Q: What does HSE06 ΔSCF give for an O atom (bonded to 2 Si at 1.63 to 1.67 Å with an angle of 116°; 3.1 Å from the defect's centre; 0.4 Å into the amorphous SiO2 from the interface) at a Ge dangling bond (backed by two Si and one Ge) (charge +1; 1.8 Å into the Si0.75Ge0.25 from the interface) in a stack of SiO2 on unstrained Si0.75Ge0.25(001) (remark: atoms' shifts narrowly missed their lab check; one small model of the interface; the alloy is an ordered stand-in)?
A: The O 1s CLS vs. the same atom with the defect absent is 0.52 eV.

Task: estimate the RPBE ΔSCF on r²SCAN+rVV10 geometries result for an O atom (in CO; bonded to C) of the adsorbed product of the step CoCp(CO)2 → Co(C5H5)(CO)* + CO* on uncovered (110) face of copper (θ = 0.93 nm⁻²) (remark: not checked against measurements; the product may have lower forms).
Answer: ΔEB(O 1s) + Φ(adsorbate-free surface), relative to gaseous (C5H5)Co(CO)2, O bonded to C -1.78 eV

Task: estimate the r²SCAN ΔSCF on HSE06 geometries result for an O atom (bonded to 1 Al at 1.80 Å and 2 In at 2.08 to 2.14 Å; 2.9 Å from the defect's centre; 0.1 Å into the amorphous Al2O3 from the interface) at an O vacancy with added Cl (charge +1; 2.5 Å into the bixbyite In2O3 from the interface) in a stack of Al2O3 (amorphous) on In2O3(001) (bixbyite) (remark: atoms' shifts narrowly missed their lab check; one small model of the interface; includes a wider rearrangement of the stack).
Answer: O 1s CLS vs. the same atom with the defect absent -0.32 eV

Q: What does r²SCAN ΔSCF on HSE06 geometries give for an O atom (bonded to 2 Ga at 1.81 to 1.86 Å and 1 Zn at 1.96 Å; 4.5 Å from the defect's centre; 2.3 Å into the amorphous In3GaZn2O8 from the interface) at an O vacancy with added NH (charge 0; 1.1 Å into the amorphous In3GaZn2O8 from the interface) in a stack of amorphous In3GaZn2O8 with an amorphous Al2O3 overlayer (remark: atoms' shifts narrowly missed their lab check; one small model of the interface)?
A: The O 1s CLS vs. the same atom with the defect absent is 0.05 eV.

Task: estimate the r²SCAN ΔSCF on HSE06 geometries result for an O atom (bonded to 3 Hf at 2.06 to 2.14 Å; 1.9 Å from the defect's centre; 6.9 Å into the amorphous HfO2 from the interface) at an O vacancy (charge +2; 6.6 Å into the amorphous HfO2 from the interface) in a stack of HfO2/Si(001) interface (remark: atoms' shifts narrowly missed their lab check; one small model of the interface; not converged with the cell's size).
Answer: ΔBE(O 1s) vs. the interior mean of defect-free amorphous HfO2 0.54 eV

Task: estimate the r²SCAN ΔSCF on HSE06 geometries result for an O atom (bonded to 2 Hf at 2.00 to 2.26 Å and 2 Zr at 2.22 to 2.28 Å; 3.2 Å from the defect's centre; 2.4 Å into the orthorhombic Hf0.5Zr0.5O2 from the interface) at an O vacancy with added F (charge +1; 0.4 Å into the orthorhombic Hf0.5Zr0.5O2 from the interface) in a stack of orthorhombic Hf0.5Zr0.5O2(100) slab supported on non-crystalline SiO2 (remark: atoms' shifts narrowly missed their lab check; one small model of the interface; the alloy is an ordered stand-in).
Answer: O 1s CLS vs. the same atom with the defect absent 0.58 eV

Q: What does r²SCAN ΔSCF give for the vacancy-Nb pair (VO–NbHf) in baddeleyite-type HfO2 (charge +1, on the O site with 4 Hf at 2.14 to 2.25 Å, atom: O with 1 Nb at 1.93 Å and 2 Hf at 2.13 to 2.19 Å, 1.9 Å from the defect) (remark: such values missed their lab check)?
A: The O 1s binding energy shift with respect to the corresponding site in the pristine bulk is 0.57 eV, the O 1s core-level binding energy shift relative to the average over O sites in the perfect crystal is 0.33 eV, the initial-state O 1s binding-energy shift with respect to the corresponding site in the pristine crystal is 0.86 eV and the core-hole screening component of the oxygen 1s XPS chemical shift vs. the same crystallographic site in the defect-free crystal is -0.29 eV.

Task: estimate the PBEsol ΔSCF on r²SCAN geometries result for the vacancy-Hf pair (VO–HfLa) in A-La2O3 (charge +3, on the O site with 4 La at 2.37 to 2.45 Å, atom: O with 1 Hf at 2.15 Å and 4 La at 2.64 to 2.83 Å, 2.2 Å from the defect) (remark: such values missed their lab check).
Answer: O 1s binding energy shift with respect to the corresponding site in the pristine bulk 0.64 eV and O 1s core-level binding energy shift relative to the average over O sites in the perfect crystal 0.38 eV

Q: What does PBEsol ΔSCF on r²SCAN+rVV10 geometries give for an O atom (in C2H7O3Si; bonded to H and O; accepting an H bond from O, donating an H bond to O) of the adsorbed product of the step O-SiHMe2* + O3 → O-SiMe2(OOOH)* (earlier: SiH2Me2 binds at O-H and loses H as H2) on silanol-terminated SiO2 (α-cristobalite, (101) face) with 4.9 single ≡Si–OH sites per nm² (θ = 0.61 nm⁻²) (remark: not checked against measurements; the product may have lower forms; less sure, as electrons probably drifted into a level that the hole pulls down)?
A: The ΔBE(O 1s) vs. O bonded to O in O3(g) is -2.47 eV.

Q: What does PBEsol ΔSCF on HSE06 geometries give for an O atom (bonded to 1 Zn at 1.99 Å and 3 In at 2.15 to 2.22 Å; 3.2 Å from the defect's centre; 3.0 Å into the amorphous InGaZnO4 from the interface) at an O vacancy with added N (charge +1; 0.1 Å into the amorphous InGaZnO4 from the interface) in a stack of amorphous InGaZnO4 with an amorphous Al2O3 overlayer (remark: atoms' shifts narrowly missed their lab check; one small model of the interface; includes a wider rearrangement of the stack)?
A: The O 1s CLS vs. the same atom with the defect absent is 0.11 eV, the O 1s core-level shift in the initial-state approximation, with respect to the same atom in the absence of the defect is 0.21 eV and the final-state relaxation contribution to the O 1s BE shift vs. the same atom with no defect is -0.10 eV.

Q: What does r²SCAN ΔSCF give for an O atom (neighbours Ga at 1.89 Å (which has 5 O), Ga at 1.90 Å (4 O), Zn at 2.02 Å (4 O), Zn at 2.09 Å (4 O); 3.89 Å from the defect) at an O vacancy (charge +2; the missing O was bonded to 2 Ga and 2 Zn; nearest metals Ga at 2.1 Å, Ga at 2.3 Å, Zn at 2.4 Å, Zn at 2.7 Å and Ga at 3.6 Å) in amorphous Ga-Zn oxide (Ga:Zn = 2:1) (remark: not checked against measurements; a learned potential made the glass; without the cell's charged background, about 0.2 eV higher per unit of positive charge)?
A: The XPS chemical shift ΔEb of the O 1s level relative to its mean in the defect-free film is 0.12 eV.

Task: estimate the LAK ΔSCF on r²SCAN geometries result for an O atom (neighbours Ga at 1.78 Å (which has 4 O), In at 2.05 Å (5 O), In at 2.18 Å (6 O)) in amorphous In-Ga-Zn-O (In:Ga:Zn = 2:3:1) (defect-free, melt-quenched sample 5) (remark: not checked against measurements; a learned potential made the glass).
Answer: XPS chemical shift ΔEb of the O 1s level relative to its mean in the defect-free film -0.16 eV